Simulation summary

formula, symmetry, system, method, net moment [μB/atom]
RuMnNbTi, "F-43m, #216", "(110) surface, 4.3 Å film", DFT-PBEsol, 0.24
Sn4Co3Fe, "Im-3m, #229", -, DFT-r2SCAN, 0.46
DyNaSe2, "R-3m, #166", -, HISS, 1.25
CoSe2, -, "(001)-cut slab, about 10 Å thick, with S for the outermost Se", DFT (LDA), 0.12